With HSE06-D3(BJ)//r2SCAN+rVV10, we obtain for the reaction O-W(NtBu)2(NMe2)* + H2O → O-W(NtBu)(NHtBu)(NMe2)(OH)* (addition across a double bond; following O-H* + W(NtBu)2(NMe2)2 → O-W(NtBu)2(NMe2)* + HNMe2; the grafted W is bonded to one O of the surface) on α-cristobalite SiO2(101) slab with 4.9 single Si–OH groups per square nanometer of surface (simulation cell of area 1.63 nm²) a theoretical HOMO–LUMO gap of the thin slab before reaction (including surface states) of 5.08 eV, a highest occupied level of the slab relative to the vacuum level before the reaction of -6.15 eV, a vacuum-referenced LUMO level of the slab prior to the reaction of -1.07 eV, a theoretical band gap of the thin slab at the transition state (surface states included) of 3.87 eV and a theoretical band gap Eg of the thin slab with its surface states in the product-adsorbed configuration of 4.00 eV.
Calculations on H interstitial near the Si(001) interface with HfSiO4 (0.2 Å into the amorphous HfSiO4 from interface 1, the upper (001) face of Si against HfSiO4, bonded to 1 Hf + 1 Si at charge +1, bonded to 1 Si at charge -1, Fermi level at the VBM of Si, against H2 molecules) with HISS (remark: one site in one model; not checked against measurements) yield a defect formation energy E_f for q = -1 of 1.76 eV.